{"compound": "tetragonal strontium titanate", "system": "Ir substitutional on Ti, charge +2, spin 3/2, about C1 symmetry, nucleus: Sr with 12 O at 2.66 to 2.83 Å, 3.37 Å from the atom with the most spin", "method": "r2SCAN on HSE06 geometries", "remark": "some of the distortion may be the host's own", "CQ(⁸⁷Sr) [MHz]": 13.7, "spin density integrated over the atom's Voronoi cell [electrons]": 0.004}